{"formula": "C6H6 adsorbate on the silicon-terminated (111) face of TiSi2 in the C54 structure", "xc": "RPBE//rev-vdW-DF2", "remark": "the same calculation in rev-vdW-DF2 missed its lab check", "adsorption energy (negative if bound) [eV]": 0.22, "formation energy (against CH4(g) and H2(g)) [eV]": 7.22}
{"formula": "reaction Ru(C2H5)Cp(CO)2* → Ru(cyclo[CCHCHCHCH])(C2H5)(CO)2* + H* on Ru(0001) precovered with 5.0 O per nm²", "case": "supercell area of 1.59 nm²", "xc": "RPBE//rev-vdW-DF2", "energy of the transition state relative to the gas-phase reactant [eV]": 1.03, "energy of the transition state less that on the clean surface, both relative to the gas [eV]": 0.89}
{"formula": "hydroxylated monoclinic ZrO2(-111), with 4.5 bridging OH per nm²", "case": "reaction O-H* + butanal → O-(butanal·H)*, 1.33 nm² cell", "xc": "r²SCAN+rVV10", "remark": "this method missed its lab check on barriers; includes a rearrangement of the surface", "activation barrier (from the adsorbed state) [eV]": 0.63}
{"formula": "reaction AlH(acac)* → AlH* + acac* on Al-terminated θ-CuAl2(001)", "case": "acac: acetylacetonate", "xc": "rev-vdW-DF2", "remark": "this method missed its lab check; the surface itself rearranges", "activation barrier from the adsorbed reactant [eV]": 0.82}
{"formula": "otherwise clean Si(001)-2×1, with its top layer of Ge", "case": "reaction SiH2* → SiH* + H* (decomposition of an adsorbed fragment; the group's H moves to a surface Ge atom that is bonded to its site) bridging neighbouring atoms of two dimers in one row (Ge and Ge), 2.36 nm² cell", "xc": "r²SCAN+rVV10", "remark": "not checked against measurements; the reference surface relaxed to a lower form", "reaction energy [eV]": 0.40, "reaction energy (to the product, at the best site found) [eV]": -0.28}
{"formula": "gaseous Sn(CH2Ph)Cl3", "case": "name: (benzyl)trichlorotin", "xc": "B2GP-PLYP-D3(BJ)//ωB97X-D3(BJ)", "remark": "not checked against measurements", "vertical ionization energy [eV]": 9.00, "adiabatic ionization energy [eV]": 8.66, "vertical electron affinity [eV]": 0.56, "adiabatic electron affinity [eV]": 1.90, "anion vertical detachment energy [eV]": 3.36}
{"formula": "AlH2(ads) → AlH(ads) + H(ads) on CoAl(110) with mixed Al/Co termination", "xc": "optB88-vdW//rev-vdW-DF2", "remark": "this method puts whole depositions too far uphill", "reaction energy (each species adsorbed separately) [eV]": -0.09}
{"formula": "orthorhombic Ni2Si", "sg": "Pnma", "case": "random substitution of nickel by silicon, c = 3.1/100 per lattice site, or 5% relative to Ni sites only, static ions, directional average", "xc": "r²SCAN + Kubo-Greenwood on PBEsol geometries", "remark": "not checked against measurements", "residual resistivity [μΩ cm]": 43.2, "residual resistivity per defect concentration [μΩ cm per % of sites]": 14}